First-principles data

According to HSE06 + spin-orbit coupling, hole carriers in Bi1 S3 Sb3 Te3 (space group Cm) has a maximum S²σ/τ at 300 K for abs(S) ≥ 100 μV/K of 1.5 ×10¹⁰ W/(m K² s) and a maximum S²σ/τ at 600 K for abs(S) ≥ 100 μV/K of 17 ×10¹⁰ W/(m K² s). At the r2SCAN+U level, Ni9 O10 Zn1 (space group P1̄) (at 300 K) shows an upper cut-off frequency enclosing 50% of the integrated spectral thermal conductivity κ(ω) of 81 cm^-1 and an upper cut-off frequency enclosing 90% of the integrated spectral thermal conductivity κ(ω) of 238 cm^-1. At the HSE06 + spin-orbit coupling level, Bi1 S1 Te1 (space group C2/m) shows a relaxation-time-normalized electrical conductivity of the undoped crystal at 300 K of 6.3 ×10¹⁸ per Ω m s, a relaxation-time-normalized electrical conductivity of the undoped crystal at 600 K of 11 ×10¹⁸ per Ω m s and a relaxation-time-normalized electrical conductivity of the undoped crystal at 900 K of 17 ×10¹⁸ per Ω m s. According to r2SCAN, Mg1 Rh1 Y1 (space group Pnma) has a plasma energy ħω_p of 3.8 eV, a Fermi velocity vF (rms) of 0.48 ×10⁶ m/s, a total DOS at the Fermi level (both spins) of 0.50 per eV per atom, a λep of 0.31, a transport EPC parameter of 0.31 and a phonon energy at which the cumulative transport electron-phonon coupling reaches half its total of 13 meV.